DFT results

rhombohedral Mg1 S6 Sc2 Si1 in R-3 by PBEsol (remark: without LO-TO splitting) => maximum zone-center phonon frequency (no LO-TO splitting) 379 cm^-1
tetragonal Ga1 Ni2 Ti1 in P4/mmm by HSE06 (remark: without LO-TO splitting) => maximum zone-center phonon frequency (no LO-TO splitting) 295 cm^-1
triclinic Pd2 Pt13 in P-1 by EAM (force field) (remark: without LO-TO splitting) => maximum zone-center phonon frequency (no LO-TO splitting) 186 cm^-1
TaMnPd2 in I4/mmm by PET-OMat-S (machine-learned potential) (remark: not the ground state; without LO-TO splitting) => maximum zone-center phonon frequency (no LO-TO splitting) 209 cm^-1
monoclinic Al1 K3 P2 in C2/c by MACE-MPA-0+D3(BJ) (machine-learned potential) (remark: doubtful: it relaxed to a cell whose proportions differ from the given one's by over 8%; without LO-TO splitting) => maximum zone-center phonon frequency (no LO-TO splitting) 639 cm^-1
orthorhombic Au1 La1 O3 in Ama2 by SevenNet-l3i5 (machine-learned potential) (remark: without LO-TO splitting) => maximum zone-center phonon frequency (no LO-TO splitting) 587 cm^-1
triclinic C10H2F4O2S in P-1 by HSE06+D3(BJ) (remark: without LO-TO splitting) => maximum zone-center phonon frequency (no LO-TO splitting) 3290 cm^-1
CdBr2, sheet, +2% uniaxial strain in its plane, at right angles to a shortest lattice vector by MACE-MPA-0+D3(BJ) (machine-learned potential) (remark: without LO-TO splitting) => maximum zone-center phonon frequency (no LO-TO splitting) 173 cm^-1
ScHf3C2S2 in P3m1 by MACE-MPA-0 (machine-learned potential) (remark: without LO-TO splitting) => maximum zone-center phonon frequency (no LO-TO splitting) 468 cm^-1
tetragonal S2 Te1 Y2 in I4/mmm by MACE-MPA-0 (machine-learned potential) (remark: without LO-TO splitting) => maximum zone-center phonon frequency (no LO-TO splitting) 312 cm^-1
trigonal Bi2 Sb4 Se1 Te8 in P3m1 by PET-OMat-S+D3(BJ) (machine-learned potential) (remark: without LO-TO splitting) => maximum zone-center phonon frequency (no LO-TO splitting) 169 cm^-1
BaPbPCl in R3m by PBEsol (remark: without LO-TO splitting) => maximum zone-center phonon frequency (no LO-TO splitting) 247 cm^-1
tetragonal Co1 Si2 Ta1 Zr1 in I-4m2 by PBEsol (remark: without LO-TO splitting) => maximum zone-center phonon frequency (no LO-TO splitting) 518 cm^-1
rhombohedral C1 Ga1 Mo2 in R3m by PET-OMAD-S (machine-learned potential) (remark: without LO-TO splitting) => maximum zone-center phonon frequency (no LO-TO splitting) 651 cm^-1
Sr3RhC3P2N in Pm by PBEsol (remark: without LO-TO splitting) => maximum zone-center phonon frequency (no LO-TO splitting) 1780 cm^-1
triclinic C6H8In2O4 in P-1 by r2SCAN+D3(BJ) (remark: without LO-TO splitting) => maximum zone-center phonon frequency (no LO-TO splitting) 3456 cm^-1
BaMg5Ni2 in Immm by MACE-MPA-0 (machine-learned potential) (remark: without LO-TO splitting) => maximum zone-center phonon frequency (no LO-TO splitting) 289 cm^-1
rhombohedral Cd1 Cu1 O7 Zn5 in R3m by MACE-MPA-0 (machine-learned potential) (remark: without LO-TO splitting) => maximum zone-center phonon frequency (no LO-TO splitting) 514 cm^-1
Sr2CaIrSe6 in P21/c by MACE-MPA-0 (machine-learned potential) (remark: without LO-TO splitting) => maximum zone-center phonon frequency (no LO-TO splitting) 216 cm^-1
rhombohedral Mo1 O12 Y6 in R-3 by PBEsol (remark: without LO-TO splitting) => maximum zone-center phonon frequency (no LO-TO splitting) 747 cm^-1
trigonal O9 Sr3 Ta2 Ti1 in P-3m1 by PBEsol+D3(BJ)-ATM (remark: without LO-TO splitting) => maximum zone-center phonon frequency (no LO-TO splitting) 792 cm^-1
cubic Pd2 Yb1 in Fd-3m by PBEsol (remark: without LO-TO splitting) => maximum zone-center phonon frequency (no LO-TO splitting) 286 cm^-1
monoclinic Be1 Bi1 P1 Sn1 in Cc by PBEsol (remark: without LO-TO splitting) => maximum zone-center phonon frequency (no LO-TO splitting) 612 cm^-1
rhombohedral C1 Ga1 Ta2 in R-3m by HSE06 (remark: without LO-TO splitting) => maximum zone-center phonon frequency (no LO-TO splitting) 708 cm^-1